Calculated properties

vdW-DF-C09 run on trigonal S3 Se7 V2 Zr3 (P3m1) finished: magnetic moment = 0.15 μB/atom
r2SCAN run on CsY5S8 (C2/m), -2.4% biaxial strain in the (001) plane finished: theoretical minimum direct band gap = 2.604 eV
PBEsol run on monoclinic Br4 Cl2 K2 Nb1 (C2/m) finished: volume per atom = 29.1 A^3/atom
PET-OMat-S (machine-learned potential) run on monoclinic Ag2 Au1 Sn4 (C2/m), -3% biaxial strain in the (001) plane finished: energy difference ΔE with respect to the unstrained lattice = 7.305 meV/atom, direction-averaged in-plane stress σip (positive for tension) = -1.517 GPa
r2SCAN run on chalcopyrite AgInTe2 finished: arithmetic mean of the Voigt and Reuss shear moduli = 14.13 GPa, E_Hill = 38.08 GPa, elastic tensor component C11 = 52.97 GPa, elastic tensor component C12 = 35.48 GPa, elastic tensor component C13 = 36.11 GPa
PBEsol run on B2 RhGa (Pm-3m) finished: theoretical electronic band gap = 0.00 eV
r²SCAN+D3(BJ) run on orthorhombic SiSe2 (Ibam), +3% biaxial strain in the (001) plane, other dimensions held finished: energy difference ΔE with respect to the unstrained lattice = 3.039 meV/atom, direction-averaged in-plane stress σip (positive for tension) = 0.563 GPa
HSE06 run on tetragonal Ag1 Au1 Bi2 Sr2 (P-4m2), +2% uniaxial strain along [100] finished: volume per atom = 30.7 A^3/atom